Compound  System  Theory  Remark  Result
aqueous Ge-Si scission with HF2⁻ as the etching species (GeH(SiH3)(OH)-SiH3 cluster for SiGe)  3 further explicit waters, etchant at 1 mol/L, an alternative to the lowest path found, direct path with no adduct  ωB97M-V/SMD//B3LYP-D4  this method missed its lab check; ωB97M-V's barriers for Ge and SiGe are far above those from measured etch rates  Gibbs energy barrier at 25 °C (largest rise from the reactants or any minimum reached first) 144.5 kJ/mol
low-k organosilicate glass (SiCOH) with a 1:1 CH3:Si ratio (Si22C22O33H66 supercell)  reaction Si-CH3 + H2 → Si-H + CH4 of one molecule with one Si-CH3 bond, at one 1.85 Å bond picked for a low product, with the attacked Si bonded to 3 O and 1 C, and the leaving C to 3 H and 1 Si at angles of 110°, 110° and 113° to the bond  rev-vdW-DF2 on r2SCAN+rVV10 geometries  the same calculation in r2SCAN+rVV10 missed its lab check on reaction energies; the glass is a bond-switching model  reaction energy (from the free gas and the empty glass, with the by-product removed to the gas, negative if favourable) -0.15 eV
vanadium substituent on the Mo sublattice of unsupported monolayer 2H-MoTe2  -  HSE06  such sites, shapes and spins missed their lab check  distance from the V atom to its nearest neighbour, Te (charge -1) 2.68 Å; Bader charge of the V atom (charge -1) 1.07 e
an adatom of Sb on free-standing monolayer 2H-WS2  -  HSE06  not checked against measurements  formation energy when neutral (from solid Sb) 2.47 eV
NH2NH* → NH2* + NH* on Ir(111)  -  harmonic transition-state theory on r2SCAN+rVV10//rev-vdW-DF2  the same calculation in rev-vdW-DF2 missed its lab check on barriers  log10 of the forward rate constant in s⁻¹ (200 °C) 6.4; log10 of the forward rate constant in s⁻¹ (300 °C) 7.7; log10 of the forward rate constant in s⁻¹ (400 °C) 8.6; log10 of the backward rate constant in s⁻¹ (300 °C, per site at unit coverages) -2.8
silicon dangling bond with two Si neighbors and one O neighbor, near the interface of a HfO2/SiO2 bilayer on Si(001)  0.6 Å into the Si from interface 1, the upper (001) face of Si against SiO2, total charge 0, reaction: Si• + HF → Si-F + H  HSE06  one path at one site in one model; the released atom ends up bonded, not free; not checked against measurements  reverse barrier 1.67 eV
free pair of neutral cadmium and bismuth atoms  lowest electronic state found, relative to the separate atoms  scalar-relativistic PBE0  not checked against measurements; lacks spin-orbit coupling, which matters here  interaction energy (1.2 Å apart) 146.0 eV; interaction energy (1.3 Å apart) 95.30 eV; interaction energy (1.4 Å apart) 62.23 eV; interaction energy (1.5 Å apart) 40.88 eV; interaction energy (1.6 Å apart) 26.97 eV; interaction energy (1.8 Å apart) 11.76 eV
gas-phase unimolecular decomposition of the GaCl2Br cation to GaCl2 + Br⁺  -  ωB97M-V//ωB97X-D3(BJ)  not checked against measurements  dissociation energy at 0 K 4.36 eV
bare Ru(0001)  reaction Hf(NEtMe)4 → C12H31HfN4* + H* (by C-H scission; Hf(NEtMe)4 = tetrakis(ethylmethylamido)hafnium) at a full inhibitor layer of (dimethylamino)trimethylsilane (bound by SiMe3(NMe2) → SiC5H14N* + ½ H2; 1.9 per nm²), less one molecule per cell,, 1.57 nm² cell, gas at 10 Pa  transition-state theory on r2SCAN+rVV10  not checked against measurements; an unconfirmed saddle; the inhibitors move aside, over an unknown barrier; with estimated vibrations  Arrhenius activation energy of the reaction from the adsorbed state (250 °C) 0.44 eV; log10 of the prefactor of the reaction from the adsorbed state in s⁻¹ (250 °C) 13.1; log10 of the rate constant of the reaction from the adsorbed state in s⁻¹ (250 °C) 8.8; log10 of the reverse rate constant in s⁻¹ (250 °C) 4.5; log10 of the reaction probability per collision (250 °C) 0.0
wurtzite AlN with Zn on 16.7% of the cation sites and Si on 16.7% of the cation sites  (0001) film at 0% biaxial strain, one quasi-random Al32Zn8Si8N48 cell, single domain  PBEsol  not checked against measurements  elastic constant C11 360 GPa; elastic constant C12 133 GPa; elastic constant C13 106 GPa; elastic constant C33 362 GPa; elastic constant C44 100 GPa
the gas-phase dissociative ionization e⁻ + GeMe2I2 → GeMe2I⁺ + I + 2 e⁻  -  r2SCAN-D4//ωB97X-D3(BJ)  not checked against measurements  thermochemical threshold energy at 0 K 9.68 eV
amorphous InGaZnO4 with a low mass density of 5.24 g cm⁻³  O atom (bonded to 1 Ga and 2 Zn; 3.16 Å from the defect) at interstitial H (charge -1; as H on metal; nearest metals In at 1.9 Å, In at 2.1 Å, Ga at 3.1 Å, Ga at 3.1 Å and Zn at 3.4 Å)  HSE06 on r2SCAN geometries  such values missed their lab check; a learned potential made the glass; usually not the lowest form at this charge  quadrupole coupling C_Q of ¹⁷O 4.79 MHz